First-principles data

Mo3VS3Se5 [P3m1] by HSE06+D3(BJ) => electronic density of states near the Fermi level (within about 0.4 eV) 0.104 states/eV per atom, DOS spin polarization near EF 20.91 %, maximum site-projected spin moment 1.181 μB
As1 Mn1 S4, Si at the As position in a sheet, site fraction 1/6 by HISS => electronic density of states near the Fermi level (within about 0.4 eV) 0.164 states/eV per atom, DOS spin polarization near EF 22.16 %, net spin magnetic moment per cell 13.67 μB, maximum site-projected spin moment 3.392 μB